Calculated properties

* TiRbBr3 [P6_3/mmc, hexagonal]: OFR2 (remark: doubtful: the k-mesh, or the interpolation on it, may be too coarse) magnetic moment 0.28 μB per atom
* NiCuRb2Cl6 [P-3m1, trigonal]: PBEsol+SOC magnetic moment 0.30 μB per atom